extra magnesium atom in sp² amorphous BN, charge state 0, averaged over the lowest-energy site in each cell by PBEsol on r2SCAN geometries (remark: not checked against measurements; the glass is a bond-switching model; the glass settled further in some cells; this method may prefer other sites) => solution energy (against bulk Mg) -1.86 eV, solution energy (against a free Mg atom) -3.57 eV
amorphous indium gallium zinc oxide with an atomic ratio of In:Ga:Zn = 1:3:2, O atom (bonded to 1 In and 2 Ga at 1.86 to 2.24 Å), no defects, quench #7 by r2SCAN with semicore states (remark: such values missed their lab check; a learned potential made the glass) => quadrupole coupling C_Q of ¹⁷O 6.21 MHz
amorphous indium gallium zinc oxide with an atomic ratio of In:Ga:Zn = 1:1:4, Ga atom (bonded to 5 O; 3.62 Å from the defect) at an O vacancy (charge +2; the missing O was bonded to 1 In and 3 Zn; nearest metals Zn at 2.4 Å, Zn at 2.4 Å, Zn at 2.4 Å, In at 2.6 Å and Zn at 3.1 Å) by LAK on r2SCAN geometries (remark: such values missed their lab check; a learned potential made the glass; includes a lasting rearrangement of the glass) => quadrupole coupling C_Q of ⁷¹Ga 20.1 MHz
amorphous indium gallium zinc oxide with an atomic ratio of In:Ga:Zn = 3:1:2, Zn atom (bonded to 4 O; 3.76 Å from the defect) at interstitial H (charge +1; as a hydroxyl; nearest metals Zn at 2.5 Å, In at 2.5 Å, Zn at 2.7 Å, In at 2.8 Å and Ga at 3.5 Å) by LAK on r2SCAN geometries (remark: such values missed their lab check; a learned potential made the glass; includes a lasting rearrangement of the glass) => quadrupole coupling C_Q of ⁶⁷Zn -15.4 MHz
HfRhGe (P-62m, #189), r²SCAN geometry by HSE06 + Boltzmann transport with a constant relaxation time (remark: the same calculation in r2SCAN missed its lab check on Hall coefficients for a constant mean free path) => ordinary weak-field Hall coefficient at 295 K (negative if electron-like) (field along a) 0.688 ×10⁻¹⁰ m³/C, ordinary weak-field Hall coefficient at 295 K (negative if electron-like) (field along c) 5.44 ×10⁻¹⁰ m³/C, ordinary weak-field Hall coefficient at 295 K (negative if electron-like) (averaged over directions) 2.27 ×10⁻¹⁰ m³/C
wurtzite-type GaN with charge-balanced vacancy concentrations of 2.08% on the cation sublattice and 2.08% on the N sublattice, stress-free conditions, Ga47N47 computational cell, concerted polarization reversal of the whole cell via the layered hexagonal geometry by r2SCAN+rVV10 => volume per cation site (at the transition state) 22.21 Å³, c/a ratio (at the transition state) 1.415, calculated band gap (at the transition state) 1.0 eV
two-atom system of uncharged Si and Br in free space, spin-polarized (unrestricted), lowest state found by scalar-relativistic r2SCAN => expectation value of S² (0.2 Å apart) 0.75, expectation value of S² (0.25 Å apart) 8.75, expectation value of S² (0.3 Å apart) 8.75, expectation value of S² (0.35 Å apart) 3.76, expectation value of S² (0.4 Å apart) 3.76, expectation value of S² (0.45 Å apart) 3.76
MgCp2 adsorbed on bare W(110), coverage 0.88 per nm², intact by rev-vdW-DF2 (remark: partly dissociated, with a bond stretched by over 18%) => shortest bond from adsorbate Mg to surface W 2.69 Å